Simulation summary

| crystal | symmetry | case | functional | remark | result | measured |
|---|---|---|---|---|---|---|
| InCl (indium monochloride) | P2₁/m | - | PBE | - | calculated band-gap energy 1.42 eV | - |
| HfTiSi2 | Pmc21 | Ta substituting for Ti, 25% Ta | PBE | - | lattice constant a 3.729 Å; cell parameter along the b axis 5.142 Å; length of lattice vector c 6.732 Å; avg. dopant–NN distance (7 neighbors) 2.711 Å; ΔV_atom/V_atom 0.002 % | - |
| Ga₄AlP₂As₃ (112̄0) | R3m | thickness t = 5.9 Å | PBE | - | ionisation energy 5.12 eV | - |
| HfWN | P31m | - | LDA | - | DOS within ~0.4 eV of EF 0.316 states/eV per atom | - |
| Mo₂ReS₃Se₃ | Cm | atomically thin sheet, 1 ML | r2SCAN+D3(BJ) | doubtful | work function φ 4.16 eV | - |
| PtNiSi₂ | Pmc2₁ | - | PBEsol | - | DOS within ~0.2 eV of EF 0.248 states/eV per atom | - |
| Zn₂GaAl₂InO₈ | C2/m | - | PBE+D3 | doubtful: it includes the strain energy of another functional's geometry | formation enthalpy -2.16 eV atom⁻¹ | - |
| beta-Si3N4 | P63/m | neutral Si vacancy, 28-atom cell | PBE+D3(BJ) | - | net μ_spin per cell 4 μ_B; highest spin magnetic moment among all atomic sites 0.995 μ_B | - |
| GeSn₂N₄ (010) | P2₁/m | thickness t = 5.0 Å | r2SCAN+D3(BJ) | doubtful: it includes the strain energy of another functional's geometry | specific surface energy 2.03 J m⁻² | - |
| GeSe | - | sheet | HSE06@PBE | - | calculated largest energy gap near the Fermi level 1.313 eV; calculated ε(lowest unoccupied) − ε(highest occupied) 1.313 eV | - |
| BiAs₂Sb₃Se₄Te₅ | - | atomically thin sheet | vdW-DF-C09 | doubtful | CBM depth below vacuum 4.26 eV | - |
| CoNiSi₄ | R3̄m | neutral Ni self-interstitial, 24-atom supercell | PBE | - | DOS within ~0.4 eV of EF 0.207 states/eV per atom | - |
| YSc6N7 | R-3m | - | r2SCAN | - | DOS within ~0.4 eV of EF 0.017 states/eV per atom | - |
| HfGeO₄ (hafnium germanate) | Cmmm | (100) surface plane, thickness t = 12.9 Å | SCAN | - | ionisation energy 8.30 eV | - |
| CdMg₄SeTe₄ | R3̄m | - | PBEsol | - | lattice constant a 4.128 Å; length of lattice vector c 50.69 Å | - |
| TaNbN2 | P-6m2 | - | PBEsol | - | DOS within ~0.2 eV of EF 0.189 states/eV per atom; average Fermi velocity 4.602 10⁵ m/s; G_Hill 221.3 GPa; Young's modulus E in the Hill approximation 549.3 GPa; second-order elastic constant C11 651.5 GPa; second-order elastic constant C12 230.0 GPa | - |
| anatase-type zirconium(IV) oxide (001) | - | thickness t = 13.5 Å | PBEsol | - | CBM depth below vacuum 2.92 eV | ZrO2 (phase not stated): electron affinity = 2.5 eV |
| Sn (elemental tin) | P6₃/mmc | (0001) surface plane, 3.8-Å-thick slab passivated with hydrogen | PBE | - | ionisation energy 4.98 eV | - |
| Co | Fm-3m | (111) surface, 10.0 Å film | PBEsol | - | specific surface energy 2.51 J m⁻² | Co (Fm-3m): mean surface energy = 2.282 J/m² (high temperature, near melting point) |
| Nb₂CN | Imma | neutral C vacancy (site 2 of 2), 32-atom supercell, elemental reference states | SCAN | doubtful: it includes the strain energy of another functional's geometry | E_f -0.27 eV | - |
| Cd3HgZnTe5 | R3m | (11-20) surface, 9.2 Å film | PET-OMAD-S (machine-learned potential) | - | specific surface energy 0.23 J m⁻² | - |
| PdNiIn3 | P3m1 | (11-20) surface, 8.9 Å film | r2SCAN | - | work function φ 4.40 eV | - |
| LiAg3Cl4 | Pm-3m | - | MACE-MPA-0+D3(BJ) (machine-learned potential) | - | mixing energy relative to LiCl and AgCl in the Fm3̄m structure 26.22 meV per atom | - |
| Ga₂BP₃ | Cc | neutral B-on-Ga antisite defect (site 1 of 2), 36-atom supercell, elemental reference states | SevenNet-0 (machine-learned potential) | - | E_f 0.77 eV | - |
| BiSbTe₃ | C2/m | atomically thin sheet, 1 ML | GLLB-SC | - | effective mass of electrons 0.11 m_0 | - |
| Al3As2Bi | I-4m2 | - | PET-OMAD-S (machine-learned potential) | - | formation enthalpy -0.21 eV atom⁻¹ | - |
| berndtite (stannic sulfide) | P3̄m1 | atomically thin sheet, 3-layer | HSE06@PBE | - | calculated band-gap energy 2.25 eV | SnS2 (P-3m1): band gap = 2.27 eV (monolayer) |
| ZrMoS₄ | P6̄m2 | neutral Zr-on-Mo antisite defect, 24-atom supercell, elemental reference states | PBE+D3(BJ) | - | E_f -1.29 eV | - |
| FeSb (iron monoantimonide) | P6₃/mmc | (112̄0) surface plane, thickness t = 4.0 Å | PET-OMat-S (machine-learned potential) | - | specific surface energy 0.88 J m⁻² | - |
| RuTe2 | - | (010) film, about 13 Å thick, with Se for the outermost Te | PBE | - | calculated band-gap energy 0.25 eV | - |
| η-carbide-type Zr₄Pd₂O | - | N substitutional on O, sublattice concentration 1/4 | PBEsol | - | substitution energy E_sub 1.32 eV | - |
| CaAu₅ | F4̄3m | neutral Au vacancy (16-fold site), 24-atom supercell | PBEsol | - | DOS within ~0.4 eV of EF 0.295 states/eV per atom | - |